First-principles data

crystal, symmetry, functional, formation energy [eV/atom], experiment
PaTlO3, "Pm-3m, No. 221", r²SCAN, -2.95, -
θ-AlF3, -, r²SCAN, -3.85, AlF3 (R-3c): formation enthalpy -3.897 eV/atom (298 K)
Ni3Sr2, "Cmce, No. 64", r²SCAN, 0.04, -
SrMg2Au4, I4/mmm, r²SCAN, -0.67, -
ordered Y5Ge1.5Si1.5, "P-62m, No. 189", r²SCAN, -0.86, -
SnNa6Br8, "Fm-3m, No. 225", HSE, -1.53, -
CdP4, "P21/c, No. 14", HSE, -0.13, -
CuGeAsS, "R3m, No. 160", r2SCAN+rVV10, -0.26, -
InLiTeS, "I212121, No. 24", r2SCAN+rVV10, -0.91, -
UNi4Al, F-43m, LDA, -0.33, -
BiLa4Se3, "Pmmm, No. 47", r²SCAN, -1.99, -
MoSmO4F, "P21/c, No. 14", HSE, -2.89, -